DFT results

[optB88-vdW//r2SCAN+rVV10] a-HfO2 with an OH site density of 6.7 sites/nm², tetrakis(dimethylamido)hafnium adsorbed on a full inhibitor layer of hexafluoroacetylacetone (enol) (bound by Hhfac + OH* → C5HO2F6* + H2O; 2.5 per nm²), 1.19 nm² cell (remark: not checked against measurements; one patch of a glass that a learned potential made): molecular adsorption energy, E(surface + molecule) − E(surface) − E(molecule) = -0.91 eV
[HSE06 ΔSCF on r2SCAN+rVV10 geometries] amorphous SiO2 with 4.1 Si-CH3 groups/nm², Si atom (in a molecule with no bond to the surface; bonded to 3 O and C) of intact adsorbed (3-aminopropyl)triethoxysilane, coverage 0.69 per nm² (remark: its lab check passed, but had no case like this; one small patch, and a learned potential made the glass): Si 2p3/2 binding energy (referenced to the vacuum level of the adsorbate-free surface, calibrated to one measured line) = 106.45 eV, Si 2p3/2 binding energy shift relative to the substrate peak = -1.66 eV
[r2SCAN+rVV10//rev-vdW-DF2] SiCl3CH3* → CH3* + SiCl3* on Si-terminated tetragonal WSi2(112) (remark: not checked against measurements): reaction energy with each species adsorbed separately = -1.30 eV
[HSE06 ΔSCF] simulation model 2 of a non-crystalline SiO2 layer over non-crystalline InGaZnO4, Si atom (bonded to 3 O at 1.64 to 1.67 Å and 1 Si at 2.49 Å; 1.5 Å from the defect's centre; 5.5 Å into the amorphous SiO2 from the interface) at an O vacancy (charge 0; 4.4 Å into the amorphous SiO2 from the interface) in a stack (remark: atoms' shifts narrowly missed their lab check; one small model of the interface; the frozen core made Si's shifts 12% too large in test molecules): XPS binding-energy shift of Si 2p from the same atom's defect-free value = -0.76 eV
[HSE06 on r2SCAN+rVV10 geometries] wurtzite AlN with Lu on 8.33% of the cation sites, stress-free, one quasi-random Al44Lu4N48 cell, uniform polarization reversal through the layered hexagonal structure (remark: not checked against measurements): polarization switching barrier = 203.7 meV per formula unit
[DFT-LDA] gadolinium and tantalum co-doped Hf0.5Zr0.5O2, antipolar orthorhombic phase (Pbca), at 3.12% and 3.12% of cation sites, respectively, stress-free, one quasi-random Hf15Zr15GdTaO64 cell (remark: not checked against measurements): ΔE vs. Pca2_1 = -16.5 meV per formula unit
[HSE06 on r2SCAN geometries] a-In-Zn-O (cation ratio In:Zn = 2:1), O atom (bonded to 2 In and 2 Zn; 1.87 Å from the defect) at an O vacancy (charge +2; the missing O was bonded to 1 In and 3 Zn; nearest metals Zn at 2.0 Å, Zn at 2.0 Å, Zn at 2.3 Å, In at 2.7 Å and In at 3.3 Å) (remark: such values missed their lab check; a learned potential made the glass): oxygen-17 quadrupolar coupling C_Q = 2.30 MHz
[HISS] N dangling bond (backed by three Ga) with S in place of the N near the interface of SiO2 on the polar faces of GaN, 1.0 Å into the GaN from interface 2, the N face, (000-1), of GaN against SiO2 (remark: one site in one model; shallow levels aren't counted; the defect moves or rebonds away from this site): stable charge state q at EF = EV (GaN) = 2 e, equilibrium charge state with EF at the conduction band edge of GaN = 0.00 e
[LAK on r2SCAN geometries] non-crystalline In–Ga–Zn oxide with [In]:[Ga]:[Zn] = 1:1:4, Zn atom (bonded to 4 O; 3.86 Å from the defect) at interstitial H (charge +1; as a hydroxyl; nearest metals Ga at 2.5 Å, Zn at 2.5 Å, Zn at 2.5 Å, Zn at 2.6 Å and Zn at 2.9 Å) (remark: such values missed their lab check; a learned potential made the glass): C_Q (e²qQ/h) of ⁶⁷Zn = 16.7 MHz
[PBEsol + harmonic transition-state theory on rescaled r2SCAN geometries and vibrations] rhodium monosilicide (Pnma), interstitial hydrogen diffusion, no tunneling, in the fastest direction, nearly isotropic, under 1 bar of H2, as if the solution stayed dilute and no compound formed (remark: not checked against measurements): log10 permeability in atoms/(m·s) at 100 °C = 7.1, log10 permeability in atoms/(m·s) at 400 °C = 12.5, log10 permeability in atoms/(m·s) at 800 °C = 15.0
[LC-ωPBE-D3(BJ)/SMD//B3LYP-D4] the aqueous cleavage of the Si-H bond of Si(OH)F2-H by OH⁻, 3 further explicit waters, etchant at 1 mol/L, associative path (remark: this method missed its lab check): complexation free energy at 25 °C (reactant complex minus separated reactants) = -30.8 kJ mol⁻¹, ΔG‡(TS1) relative to separated reactants (Si–O formation + 2 H transfers, 25 °C) = 22.4 kJ mol⁻¹, Gibbs free energy of the first intermediate (adduct) relative to the separated reactants at 25 °C = -50.1 kJ mol⁻¹, ΔG_TS2 relative to the free reactants (Si-H breaking, T = 25 °C) = 25.2 kJ mol⁻¹, Gibbs free energy of the second intermediate (bond cleaved, new group on the central atom) relative to the separated reactants at 25 °C = 10.3 kJ mol⁻¹, free energy at 25 °C of the third activated complex (2 hydrogen transfers) with the separated reactants taken as zero = 15.0 kJ mol⁻¹
[r2SCAN+rVV10] acetone adsorbed on bare α-Al2O3(0001), coverage 0.73 per nm², intact: adsorbate binding energy Eb (more negative = stronger binding) = -1.75 eV
[r2SCAN+rVV10//rev-vdW-DF2] SiH4* → SiH3* + H* on Mo(110) precovered with 3.6 Br/nm², 1.12 nm² cell (remark: the same calculation in rev-vdW-DF2 missed its lab check on clean surfaces' barriers; an adsorbed state may be short-lived): reverse barrier height, Eb,rev, from products at infinite separation on the surface = 0.63 eV
[DLPNO-CCSD(T)/CBS//B3LYP-D4 plus ωB97M-V/SMD solvation with no outer waters and a literature proton hydration energy] ligand exchange [TiCl3(OH)(H2O)2] + Cl⁻ + H⁺ ⇌ [TiCl4(H2O)2] + H2O in water (remark: not checked against measurements, and ωB97M-V/SMD's mean absolute error on binding constants is 8.1 log units): log K at 25 °C = 3.7
[GGA-PBEsol] vacancy-compensated Sr-doped Pca2₁ HfO2, Sr on 3.12% of cation sites and vacancies on 1.56% of O sites, (001) film at -3% biaxial strain, one quasi-random Hf31SrO63 cell, uniform polarization reversal with the polar and spacer layers swapping roles (remark: not checked against measurements): polarization switching barrier = 83.3 meV per formula unit, reaction energy of polarization switching, E_final − E_initial, without dopant rearrangement = 30.2 meV per formula unit, spontaneous polarisation along c, taken as half the switched charge = 58.6 μC cm⁻²
[r²SCAN] Pca2_1 Hf0.5Zr0.5O2:(Y,Ga) with 6.25% Y and 6.25% Ga on the cation sublattice and 3.12% charge-compensating V_O on the O sublattice, stress-free, one quasi-random Hf14Zr14Y2Ga2O62 cell, single domain, axis 1 the long one and 3 along the polarization as counted from fluorite (remark: not checked against measurements): d33 = -0.8 pm/V, d31 = -1.0 pm/V, d32 = -3.7 pm/V, d15 = 0.4 pm/V, d24 = 10.4 pm/V, effective piezoelectric coefficient d33,f of a clamped film along c = -2.25 pm/V